HSE06 ΔSCF on r²SCAN geometries gives a metal with a share of the trapped electrons at an O vacancy holding one H (charge -1; with two electrons trapped on metals) in In-Ga-Zn oxide (amorphous, 2:1:2 metal atomic ratio) (remark: not checked against measurements; a learned potential made the glass; most sites may ionize in a larger cell; some sites aren't minima in HSE06; some sites include a lasting rearrangement of the glass; most sites are probably less stable than at charge +1) a 1σ spread of the Ga 2p core-level binding-energy shift over 8 sites where that atom is Ga of 0.15 eV and a 1σ spread of the In 3d core-level binding-energy shift over 28 sites where that atom is In of 0.25 eV. r²SCAN ΔSCF predicts that a metal with a share of the trapped electrons at an O vacancy holding one H (charge -1; with two electrons trapped on metals) in a-In-Ga-O (cation ratio In:Ga = 1:2) (remark: not checked against measurements; a learned potential made the glass; some sites aren't minima in HSE06; some sites include a lasting rearrangement of the glass; most sites are probably less stable than at charge +1) has a 1σ spread of the Ga 2p core-level binding-energy shift over 17 sites where that atom is Ga of 0.23 eV. LAK ΔSCF on r²SCAN geometries gives the nearest metal to an H on metal at an O vacancy holding one H (charge -1; with two electrons trapped on metals) in In-Ga-Zn oxide (amorphous, 1:3:6 metal atomic ratio) (remark: not checked against measurements; a learned potential made the glass; most sites may ionize in a larger cell; most sites are probably less stable than at charge +1) a 1σ spread of the Ga 2p core-level binding-energy shift over 11 sites where that atom is Ga of 0.26 eV. r²SCAN ΔSCF predicts that the nearest metal to an H on metal at an O vacancy holding one H (charge +1) in In-Ga-Zn oxide (amorphous, 1:3:2 metal atomic ratio) (remark: not checked against measurements; a learned potential made the glass; some sites include a lasting rearrangement of the glass) has a 1σ spread of the Ga 2p core-level binding-energy shift over 18 sites where that atom is Ga of 0.26 eV.